Computed values

Crystal, Space group, Functional, Result
Ba2NH, R-3m, r²SCAN, volume per atom 23.5 Å3/atom
strontium bismuth oxide (Sr4Bi2O), I4mm, r2SCAN+rVV10, lowest optical phonon frequency at Γ 55 cm-1; maximum zone-center phonon frequency with LO-TO splitting 325 cm-1; mean polar phonon frequency 81 cm-1
B4Li3NaO8, P1, r²SCAN, crystallographic density D_x 2.18 g cm⁻³; formation energy ΔE_cp relative to the most competing phases 41 meV per atom; cohesive energy 5.82 eV atom⁻¹
Rb-K-Hg compound RbK2Hg3, Cmcm, r2SCAN+rVV10, width of the transparency window above the lowest plasmon 0.39 eV; width of the spectral range with hyperbolic behavior 0.42 eV; C*_ab 60; L* colour parameter 76; a* value 3; yellowness (b*) 60